Q: What does vdW-DF-C09 give for a (11-20) slab of BiSnCs in P6_3mc, hexagonal (thickness t = 9.2 Å)?
A: The electron affinity is 2.86 eV.

Q: What does PBEsol give for a (010) slab of Sc2Ge2Se5 in Cm, monoclinic (thickness t = 5.5 Å)?
A: The electron affinity is 3.61 eV.